Calculated properties

- boron carbide (B$_{13}$C$_2$), N substitutional on B (N$_{\mathrm{B}}$) (next to 5 B and 1 C), 1/52 substitution: DFT (LDA) DOS within ~0.4 eV of E$_F$ 0.168 states/eV per atom
- ZrPtSi2 (space group Cmcm), (001) surface, 3.9 Å film: DFT-HSE06 (remark: doubtful: it includes the strain energy of another functional's geometry) specific surface energy 1.69 J m⁻²
- TlNO$_2$ (10$\bar{1}$0) (space group #152), t$_{film}$ = 15.9 Å: DFT (LDA) (remark: doubtful: the cells may differ in a second way, such as a distortion that only some of them made, so their differences needn't come from the stated change) calculated lowest direct bandgap 1.686 eV
- ScPdSi (space group P-6m2): DFT-HSE06 DOS within ~0.2 eV of E$_F$ 0.265 states/eV per atom
- Cd4HgS5 (space group Imm2), (100) surface, 8.3 Å film: DFT-r2SCAN electron affinity (EA) 4.35 eV
- In$_3$GaPAs$_3$ (space group #156): DFT-HSE06 calculated lowest direct bandgap 0.523 eV
- Gd$_2$CuO$_4$ (space group #64), neutral vacancy on the Gd sublattice (V$_{\mathrm{Gd}}$), 28-atom simulation cell: DFT-PBEsol DOS within ~0.4 eV of E$_F$ 0.517 states/eV per atom, spin polarization around the Fermi energy 61.19 %, total magnetization of the cell 46.04 μB, largest local magnetic moment (spin contribution) 6.801 μB
- SbSe2 (space group R-3m), sheet, 2 layers: r2SCAN+rVV10 (remark: doubtful: the result may have an error that comes from the set-up or the analysis) electron work function 5.46 eV
- Y2ZnSn (space group P21/m), (001) surface, 7.9 Å film: DFT (LDA) (remark: doubtful: it includes the strain energy of another functional's geometry) specific surface energy 1.36 J m⁻²
- NiS2 (space group P21/c), sheet, 2 layers: r2SCAN+rVV10 ionization potential (IP) 5.15 eV
- MnPt$_2$Sn$_4$ (0001) (space group #166), t$_{film}$ = 9.1 Å: PBEsol+DMFT maximum long-time d-shell magnetic moment in the paramagnetic phase 3.687 μB, largest instantaneous d-shell moment m$_{inst}$ 3.807 μB
- Sr$_2$Zn$_3$Al$_4$Si (space group #115), neutral Zn interstitial (Zn$_{\mathrm{i}}$), 30-atom simulation cell: HISS DOS within ~0.4 eV of E$_F$ 0.240 states/eV per atom
- Hf$_3$Zn$_3$N (space group #227), La substitutional on Hf (La$_{\mathrm{Hf}}$), 1/12 substitution: r2SCAN+SOC DOS within ~0.4 eV of E$_F$ 0.548 states/eV per atom
- A15 Nb3Al (space group Pm-3n), Ga substituting for Al, 12.5% Ga: DFT-r2SCAN a-axis length 5.179 Å, volumetric strain based on volume per atom -0.307 %
- Si2N2O (space group Cmc21), Mo substituting for Si, 1 in 24: r2SCANh calculated widest DOS gap near the Fermi level E$_F$ 2.912 eV, calculated energy gap between occupied and unoccupied states 2.912 eV, total magnetization of the cell 2 μB, largest local magnetic moment (spin contribution) 1.071 μB
- Ga$_8$TeSe$_5$S$_2$ (space group #156), neutral vacancy on the Se sublattice (V$_{\mathrm{Se}}$) (site 1 of 5), supercell size: 48 atoms, reference: pure elements: HSE06+D3(BJ) (remark: doubtful: it includes the strain energy of another functional's geometry) energy of formation 3.40 eV